Crystal  System  Theory  Remark  ¹⁷O C_Q [MHz]
InGaZnO<sub>4</sub> in the amorphous state  O atom (bonded to 2 In, 1 Ga and 1 Zn; 2.80 Å from the defect) at an O vacancy holding one H (charge +1; as H on metal; the missing O was bonded to 3 In and 1 Zn; nearest metals Zn at 1.8 Å, In at 2.1 Å, In at 2.4 Å, In at 2.5 Å and Ga at 3.6 Å)  HSE06 on r2SCAN geometries  such values missed their lab check; a learned potential made the glass  2.63